Calculated properties

Bi$_2$S$_2$Te (Immm) by DFT-HSE06 -> computed electronic band gap 1.2 eV
AgBiSb$_2$Te$_4$ (Pmmm) by DFT-HSE06 (remark: doubtful) -> electronic DOS in a window of about ±0.4 eV centered on the Fermi energy 0.439 states/eV per atom
CuFePb (P4/nmm) by DFT-r2SCAN -> elastic stiffness c13 56.29 GPa, elastic stiffness c33 110.0 GPa, elastic stiffness c44 41.75 GPa, largest on-site spin moment 2.968 Bohr magnetons, orbital contribution to the magnetic moment of the most magnetic element 0.052 Bohr magnetons, Voigt-Reuss-Hill Poisson ratio ν$_{VRH}$ 0.330
HfSnPt$_2$S$_8$ (P2/m), (001) biaxial strain, ε = -2% by r2SCAN+rVV10 -> longest Hf bond length in the first coordination shell 2.551 Å, lattice strain perpendicular to the (001) planes 2.152 %
ScAgSe2 (P212121) by optB86b-vdW (remark: doubtful: it includes the strain energy of another functional's geometry) -> enthalpy of formation -1.1 eV atom⁻¹
ordered Mg$_{0.25}$Cd$_{0.25}$Zn$_{0.25}$Hg$_{0.25}$Te (Pmm2), uniaxial strain ∥ [010]: +2%, transverse dimensions constant by HSE12s -> computed electronic band gap 1.4 eV
La3CuSnSe7 (P6_3, No. 173), biaxial ε_∥ = +1%, (0001) plane by DFT-r2SCAN -> volume per atom 27 Å³ per atom
BaMgZnGa$_2$ (C2) by MACE-MPA-0 (machine-learned potential) -> transverse elastic wave velocity in the polycrystal 2.126 km/s, Debye temperature Θ$_D$ from the average sound velocity 241.8 K
WSnTe4 (Cm) by DFT-HSE06 (remark: doubtful: it includes the strain energy of another functional's geometry) -> enthalpy of formation 0.1 eV atom⁻¹
ordered YAuSi$_{0.25}$Ge$_{0.75}$ (Cm), (010) biaxial strain, ε = -2.4% by DFT-HSE06 -> volume per atom 20 Å³ per atom
HfCo$_6$Ge$_6$ (P6/mmm) by PET-OMat-S (machine-learned potential) -> volume per atom 13 Å³ per atom
VSCl (C2/m) by r2SCAN-L (remark: doubtful: the average over energy may be far from the value at the Fermi level itself, and can even change the other way) -> electronic DOS in a window of about ±0.2 eV centered on the Fermi energy 0.618 states/eV per atom
pyrite-type SiN$_2$ by DFT-PBEsol -> CBM effective mass 0.64 m_e
Zr6RuSi2 (P-62m) by DFT-PBEsol -> enthalpy of formation -0.6 eV atom⁻¹
Bi$_2$Ge$_2$O$_7$ (C2/m) by MACE-MPA-0 (machine-learned potential) -> volume per atom 15 Å³ per atom
Cr$_3$WB$_4$ (Pc), +2.4% biaxial strain in (001), no Poisson relaxation by DFT-r2SCAN -> average nearest-neighbor distance 2.025 Å, shortest bond length from W to its first coordination sphere 2.255 Å, longest W bond length in the first coordination shell 2.341 Å
VWCN (P3m1), under uniaxial strain of +0.8% in the [1-100] direction by DFT-PBEsol -> computed electronic band gap 0.0 eV
Ti$_5$Pd (P4/mmm), under uniaxial strain of -0.8% in the [001] direction by DFT-r2SCAN -> volume per atom 17 Å³ per atom
WTeO6 (Cmmm) by DFT-PBEsol -> volume per atom 15 Å³ per atom
VTaSe$_4$ (P2/c) by DFT-PBEsol -> lowest zone-center optical phonon frequency (negative if imaginary) 62.98 1/cm
Cd$_2$MgS$_3$ (Cc) by DFT-r2SCAN -> B$_0$ 61 GPa
In2O3 (C2/m), at 8 GPa by DFT-r2SCAN -> longest In bond length in the first coordination shell 2.420 Å, relative change in volume ΔV/V$_0$ -4.038 %
Hf2S3Te (P3m1) by rev-vdW-DF2 (remark: without LO-TO splitting) -> ω$_{max}$(Γ) 317 1/cm
ZrMo2O8 (C2/m), +0.8% uniaxial strain along [001] by r2SCAN+D3(BJ) -> CBM effective mass 1.01 m_e